{"compound": "21R-silicon carbide", "space_group": "R3m, no. 160", "system": "-0.8% (0001) biaxial strain", "method": "PBEsol", "strain perpendicular to the (0001) plane [%]": 0.172}